PBEsol predicts that In substituting for Cd (site 2 of 4) in Cd4Zn2S3Te3 (P3m1) (1 in 12) has a substitution energy of 0.81 eV.
LDA gives the point defect S<sub>F</sub> (site 2 of 4) in BaBr<sub>2</sub>F<sub>8</sub> (I-4) (1 in 32) (remark: doubtful: it includes the strain energy of another functional's geometry) a substitution energy of 3.89 eV.
PET-OMat-S (machine-learned potential) predicts that the point defect Ga<sub>Au</sub> (site 1 of 3) in Mg<sub>4</sub>YAu<sub>5</sub> (P4/mmm) (1 in 20) has a substitution energy of 0.93 eV.
PBEsol predicts that Ru substituting for Rh in RhPdCuIn (F-43m) (1 in 8) (remark: doubtful) has a substitution energy of 1.35 eV.
PBEsol predicts that the point defect Al<sub>Si</sub> in α-SrSi<sub>2</sub> (1 in 16) (remark: doubtful) has a substitution energy of 0.21 eV.
HSE06 predicts that the point defect Zn<sub>Al</sub> in ordered ZrIn<sub>0.5</sub>Al<sub>0.5</sub> (P4/mmm) (1 in 8) (remark: doubtful: it includes the strain energy of another functional's geometry) has a substitution energy of 0.59 eV.
WC gives Mg substituting for Ca in CaPtF6 (R-3) (1 in 4) a substitution energy of 1.82 eV.
HSE06 predicts that the point defect Lu<sub>Y</sub> in YPt<sub>2</sub>Cu (I4/mmm) (1 in 8) has a substitution energy of -0.17 eV.
BEEF-vdW gives the point defect Si<sub>Ge</sub> in Ca<sub>3</sub>Ru<sub>4</sub>Ge<sub>4</sub> (I-43m) (1 in 12) (remark: doubtful: it includes the strain energy of another functional's geometry) a substitution energy of -0.42 eV.
r2SCAN predicts that the point defect Ga<sub>Au</sub> in Hf<sub>4</sub>AuGeN<sub>2</sub> (P-6m2) (1 in 4) (remark: doubtful) has a substitution energy of 0.10 eV.
PBEsol predicts that the point defect Be<sub>Al</sub> in A15 V<sub>3</sub>Al (1 in 8) has a substitution energy of 0.58 eV.
r2SCAN predicts that the point defect Te<sub>S</sub> (next to 2 Mo and 1 Ta) in Ta<sub>2</sub>NbMoS<sub>8</sub> (Pmm2) (1 in 16) (remark: doubtful: it includes the strain energy of another functional's geometry) has a substitution energy of 0.99 eV.
MACE-MPA-0 (machine-learned potential) predicts that N substituting for O (site 1 of 7) in Y3TaO7 (P-1) (1 in 28) has a substitution energy of 4.14 eV.
HSE06 predicts that Sn substituting for Nb in Nb3Mo5 (Im-3m) (1 in 12) has a substitution energy of 1.45 eV.
PBEsol predicts that Co substituting for Fe in Fe2O3 (R-3c) (1 in 16) (remark: doubtful: the cells may be in different spin or electronic states, so their differences needn't come from the stated change) has a substitution energy of 0.41 eV.
r2SCAN gives the point defect Se<sub>P</sub> in Cr<sub>6</sub>AlP (Pm-3) (1 in 4) a substitution energy of 2.16 eV.
PET-OMat-S (machine-learned potential) gives the point defect P<sub>Ge</sub> in CaMgGe (Pnma) (1 in 8) a substitution energy of -0.66 eV.
PBEsol gives the point defect S<sub>O</sub> (4-fold site) in bilayer nickelate La<sub>3</sub>Ni<sub>2</sub>O<sub>6</sub> (1 in 18) (remark: doubtful) a substitution energy of 4.80 eV.
SevenNet-0 (machine-learned potential) predicts that the point defect Cl<sub>F</sub> (site 1 of 3) in MgAu<sub>2</sub>F<sub>8</sub> (C2/m) (1 in 24) (remark: doubtful: it includes the strain energy of another functional's geometry) has a substitution energy of 1.44 eV.
PET-OMAD-S (machine-learned potential) gives the point defect Se<sub>Te</sub> in SrAg<sub>2</sub>Te<sub>2</sub> (I4/mmm) (1 in 18) a substitution energy of -0.28 eV.
r2SCAN+rVV10 gives the point defect Br<sub>Te</sub> in Pb<sub>3</sub>S<sub>2</sub>Te (P-1) (1 in 4) (remark: doubtful: it includes the strain energy of another functional's geometry) a substitution energy of -0.45 eV.
r2SCAN+rVV10 predicts that Ti substituting for Se (site 1 of 2) in γ-GaSe (R3m) (1 in 14) has a substitution energy of 3.53 eV.
PET-OMat-S (machine-learned potential) predicts that the point defect Se<sub>In</sub> (site 1 of 2) in InSb-IV (Cmcm) (1 in 12) has a substitution energy of -0.15 eV.
PBEsol predicts that Bi substituting for Se in Sr2Mn2OSe2F2 (I4/mmm) (1 in 8) has a substitution energy of 2.45 eV.
PBEsol predicts that the point defect Cd<sub>Al</sub> (site 3 of 3) in Sc<sub>6</sub>InAl<sub>5</sub> (C2/m) (1 in 10) has a substitution energy of 0.27 eV.
rVV10 gives Ga substituting for Ge (next to 3 Hf and 6 Rh) in HfRhGe (P31m) (1 in 9) (remark: doubtful: it includes the strain energy of another functional's geometry) a substitution energy of -0.16 eV.
r2SCAN gives the point defect Br<sub>O</sub> in La<sub>2</sub>C<sub>2</sub>N<sub>4</sub>O (C2/c) (1 in 6) a substitution energy of 5.58 eV.
optB88-vdW gives the point defect Ga<sub>Sn</sub> in Rh<sub>3</sub>BSn (I4/mcm) (1 in 6) (remark: doubtful: it includes the strain energy of another functional's geometry) a substitution energy of -0.79 eV.
r2SCAN predicts that the point defect Te<sub>Po</sub> in Cs<sub>2</sub>PoAt<sub>6</sub> (Fm-3m) (1 in 4) has a substitution energy of 0.49 eV.
PBEsol predicts that the point defect Ag<sub>Ni</sub> in ScNi<sub>2</sub>Zn<sub>10</sub> (P-1) (1 in 4) has a substitution energy of 0.85 eV.
HSE06 predicts that the point defect As<sub>O</sub> (site 1 of 4) in MgNiP<sub>2</sub>O<sub>7</sub> (C2) (1 in 21) (remark: doubtful: it includes the strain energy of another functional's geometry) has a substitution energy of 7.36 eV.
SevenNet-l3i5 (machine-learned potential) gives the point defect Ce<sub>Ti</sub> in alpha-PbO2-type TiO<sub>2</sub> (1 in 8) a substitution energy of -0.31 eV.